Simulation summary

* orthorhombic antipolar Hf0.25Zr0.75O2 (space group No. 61, Pbca) containing cerium on 3.12% of its cation sites, stress-free, one quasi-random Zr24Hf7CeO64 cell: PBEsol (remark: not checked against measurements) energy relative to the polar orthorhombic Pca2_1 phase -11.2 meV per formula unit
* B3 (zinc blende) AlN substitutionally doped with 8.33 cation% Mg and 8.33 anion% O, stress-free, one quasi-random Al44Mg4N44O4 cell: r2SCAN+rVV10 effective CN of Al 4.0, mean interatomic distance from Al to its bonded neighbors 1.886 Å, effective CN of Mg 4.0, mean interatomic distance from Mg to its bonded neighbors 2.020 Å, effective CN of N 4.0, mean interatomic distance from N to its bonded neighbors 1.891 Å
* interstitial oxygen in amorphous indium gallium oxide (In:Ga = 2:1), at a site where it rests at charge 0 as a peroxide ion, with O bonded to Ga at 1.86 Å, In at 2.17 Å, and O bonded to In at 2.22 Å, In at 2.52 Å, Fermi level at the conduction band minimum, against ½O2: HISS (remark: a learned potential made the glass; not checked against measurements, and a related check on crystals missed; one site in one model; includes a lasting rearrangement of the glass) E^f (q = -2) -2.23 eV
* wurtzite AlN with 8.33% Zn and 4.17% Ta on the cation sublattice, stress-free, one quasi-random Al42Zn4Ta2N48 cell: r2SCAN (remark: the same calculation in r2SCAN+rVV10 missed its lab check) ε_∞ perpendicular to c 4.49, ε_∞,∥ 4.69